Simulation summary

crystal & symmetry & system & expt. & method & result \\
\hline
WS2 (tungsten disulphide) & - & 2D sheet & - & GFN1-xTB (tight binding) & density of states N(E) averaged over approximately EF ± 0.2 eV 0.290 states/eV per atom \\
FeCl2 (iron(II) chloride) & R-3m & - & ordered moment 4.5 μB (CdCl2 type, for Fe, extrapolated to 0 K) & LDA (VWN) & density of states N(E) averaged over approximately EF ± 0.2 eV 0.836 states/eV per atom; average electron speed at the Fermi level 1.371 10⁵ m/s; spin polarization near EF -100 %; largest single-site spin moment (m_max) 3.502 Bohr magnetons \\